Simulation summary

compound, system, method, remark, B_VRH [GPa], "Hill shear modulus, G_H [GPa]"
"monoclinic ZrO₂, space group P21/c, with La on 6.25% and Nb on 6.25% of cation sites", "unstressed, disorder represented by a single Zr₂₈La₂Nb₂O₆₄ quasirandom cell", r²SCAN+rVV10, not checked against measurements, 142, 84
polar orthorhombic (Pca21) HfO2 with Sb on 18.8% of the cation sites and compensating vacancies on 4.69% of the O sites, "stress-free, one quasi-random Hf26Sb6O61 cell", DFT-LDA, not checked against measurements, 181, 89